Calculated properties

1. monoclinic intermetallic KYAg8 [C2/m, #12]: DFT (PBEsol) (remark: doubtful: it includes the strain energy of another functional's geometry) E_f 0.1 eV per atom
2. monoclinic Al4NPAs2 [Cm, #8], -3% (001) biaxial strain: GFN1-xTB (tight binding) V/N 18 Å³/atom
3. Ba2SnSi2O8 [P4bm]: MACE-MPA-0 (machine-learned potential) elastic stiffness c11 168.8 GPa, elastic stiffness c12 85.68 GPa, elastic stiffness c13 43.44 GPa, elastic stiffness c33 92.26 GPa, elastic stiffness c44 -246.6 GPa
4. HfTaCrN3 [Imm2]: DFT (PBEsol) net spin moment 0.3 Bohr magnetons per atom
5. cubic nickel silicide (NiSi2) [Fm-3m, #225], +2% biaxial strain parallel to (111), zero out-of-plane strain: SevenNet-l3i5 (machine-learned potential) total energy per atom referenced to zero strain 9.945 meV atom⁻¹, mean in-plane stress (negative in compression) 5.601 GPa
6. cubic iridium manganese cobalt silicide (IrMnCoSi) [F-43m, #216]: DFT (PBE) V/N 13 Å³/atom
7. hexagonal scandium cobalt oxide (ScCoO3) [P63/mmc, #194], 3 GPa: r2SCAN meta-GGA average DOS within approximately ±0.2 eV of the Fermi level 0.411 states/eV per atom, DOS spin polarization near EF -78.97 %, largest local magnetic moment (spin contribution) 1.666 μ_B
8. rhombohedral titanium tantalum niobium nitride (TiTa2NbN4) [R3m, #160], 2 GPa: r2SCAN meta-GGA lattice constant a 3.070 Å, lattice parameter c 30.36 Å, D_calc 11.23 g/cm³, average nearest-neighbor distance 2.159 Å, shortest Ta–X distance (X in the first shell) 2.165 Å, longest Ta–X distance (X = first-shell neighbor) 2.185 Å
9. PbZnTe2 [R-3m]: PET-OMAD-S (machine-learned potential) Hill-averaged shear modulus GH 17.81 GPa, modulus of elasticity (Hill average) 47.71 GPa, elastic stiffness c11 67.35 GPa, elastic stiffness c12 38.55 GPa, elastic stiffness c13 38.33 GPa, elastic stiffness c33 81.06 GPa
10. tetragonal Al3P2As [I-4m2, #119]: GFN1-xTB (tight binding) Hill-averaged shear modulus GH 34.81 GPa, modulus of elasticity (Hill average) 89.42 GPa, elastic stiffness c11 123.9 GPa, elastic stiffness c12 29.94 GPa, elastic stiffness c13 53.88 GPa, elastic stiffness c33 98.94 GPa
11. rocksalt AlAs: PBE+D3(BJ) K0 90 GPa [lab value: AlAs (cubic, F-43m): bulk modulus 78 GPa]
12. tetragonal tin zinc telluride (SnZn3Te4) [P4/mmm, #123]: MACE-MPA-0 (machine-learned potential) V/N 26 Å³/atom